crystal	symmetry	functional	remark	energy of mixing from Hg3SSe2 and Hg3TeSe2 in the Cmc21 structure [meV/atom]
Hg6TeSSe4	Cm	WC	doubtful: it includes the strain energy of another functional's geometry	4.508